First-principles data

With r²SCAN, we obtain for NiPdSi<sub>2</sub> (space group #11) an rms displacement of Si along the a axis at 298 K of 0.075 Å, an RMS atomic displacement (Si, b axis, 298 K) of 0.074 Å and an rms displacement of Si along c at 298 K of 0.075 Å.

With HSE, we obtain for Ca<sub>2</sub>HfMnO<sub>6</sub> (space group #14) a clamped-ion dielectric permittivity ε(∞) of 4.88, a RI of 2.21, an optical birefringence of 0.016, a R (below E<sub>g</sub>) of 0.142 and a clamped-ion polarisability of 15.5 Å³ per formula unit.

Calculations on Cl<sub>4</sub>CrLi (space group #74) with r2SCAN+U yield a c<sub>V</sub>(298 K) of 0.676 J g⁻¹ K⁻¹.

Calculations on Sr2YNbO6 (space group P21/c) with r²SCAN yield a strongest infrared line wavenumber of 501 cm^-1, an integrated intensity of the strongest infrared absorption band of 1294 km/mol, a total infrared intensity of 12376 km/mol and a highest infrared-active longitudinal optical mode frequency of 706 cm^-1.

With r²SCAN, we obtain for Ag5(PO4)Te (space group P4/nmm) an rms displacement of Te along c at 298 K of 0.105 Å and a u<sub>rms</sub> of Te perpendicular to c at 298 K of 0.110 Å.

Calculations on S<sub>3</sub>Sn<sub>2</sub>Tl<sub>2</sub> (space group #15) with r2SCAN and r2SCAN+rVV10 yield a static dielectric constant κ of 108.0.

Calculations on HfNi<sub>4</sub>Sb<sub>4</sub>Zr<sub>2</sub> (space group #121) (at a temperature of 600 K) with r²SCAN yield a frequency at 50% cumulative lattice thermal conductivity for 100 nm grains of 66 cm^-1 and a frequency at 90% cumulative lattice thermal conductivity for 100 nm grains of 154 cm^-1.

Calculations on CaCoSi (space group P4/nmm) with r²SCAN yield a ρ(300 K) of 21.0 μΩ cm.